Computed values

According to r²SCAN, AlBa₃FO₄ in No. 140 has a net magnetization of 0.00 Bohr magnetons per atom.
In the lab, O13V6 (C2/m) shows a formation enthalpy of -2.4223 eV/atom (298 K). At the r²SCAN level, O₁₃V₆ in No. 69 shows a formation energy from the elements of -2.58 eV atom⁻¹.
According to r²SCAN, C₄GeSi₃ in No. 121 (temperature: 300) has a highest principal lattice thermal conductivity (LTC) at 300 K from an r2SCAN phonon BTE calculation of 183.63 W m⁻¹ K⁻¹, an isotopically pure average lattice thermal conductivity at 300 K (r2SCAN, BTE) of 225.96 W m⁻¹ K⁻¹, a four-phonon contribution to the total scattering rate of heat-carrying phonons at 300 K (BTE, r2SCAN) of 1.0 %, a Λ at κ_cum/κ_L = 0.5 (r2SCAN phonon BTE, 300 K) of 679.8 nm, a r2SCAN phonon thermal conductivity in the a direction at 300 K from Boltzmann transport theory of 183.63 W m⁻¹ K⁻¹ and a b-axis κ_l at T = 300 K obtained by solving the BTE with the r²SCAN functional of 183.63 W m⁻¹ K⁻¹.
As measured, Al2O5Si (P-1) has a thermal conductivity of 17.4 W/(m K) (kyanite, polycrystal, 298 K). According to r²SCAN, kyanite (Al₂O₅Si) (temperature: 300) has a r2SCAN BTE lattice thermal conductivity along c at 300 K of 24.41 W m⁻¹ K⁻¹.
According to r²SCAN, SnGeSe2 in Cm has an atomic volume of 26.0 A^3/atom.
At the r2SCAN+rVV10 level, Tl5AgS8 in P-4 shows a calculated smallest valence-to-conduction band separation at the same k-point of 0.26 eV.
According to Boltzmann equation in r2SCAN+rVV10, with O's mass set to 4, WO2 in P63/mmc (temperature: 300, mass of: O, mass: 4.0) has an off-diagonal share of the phonon thermal conductivity at 300 K from r2SCAN Boltzmann transport with one atomic species assigned a different mass of 0.02 %, a four-phonon contribution to the total scattering rate of heat-carrying phonons at 300 K with one element's mass modified (BTE, r2SCAN) of 1.5 %, a phonon mean free path at 50% cumulative lattice thermal conductivity at 300 K (BTE, r2SCAN, one element's mass changed) of 419.4 nm, a BTE-calculated LTC along the a axis at 300 K using r2SCAN with one element assigned a different mass of 487.91 W m⁻¹ K⁻¹, a κ_L along b at 300 K (r2SCAN, phonon BTE, modified mass for one element) of 487.91 W m⁻¹ K⁻¹ and a c-axis lattice thermal conductivity at 300 K from the Boltzmann transport equation in r2SCAN with the atomic mass of one element altered of 3.43 W m⁻¹ K⁻¹.
According to r²SCAN, O₆Sn₃W(012) in No. 11 has a γ_surf of 0.28 J m-2.